With at 532 nm, r²SCAN carried to HSE06's gap by Miller's rule, we obtain for Li2HgZrF8 (space group I-4) a maximum SHG coefficient d for parallel pump and harmonic polarizations at 532 nm of 0.88 pm/V, a powder SHG coefficient at 532 nm of 0.65 pm/V, a phase-matched second-harmonic figure of merit d_eff²/n³ at a fundamental wavelength of 532 nm of 0.00 pm²/V² and an effective NLO coefficient at 532 nm for optimised phase-matching angles of 0.00 pm/V.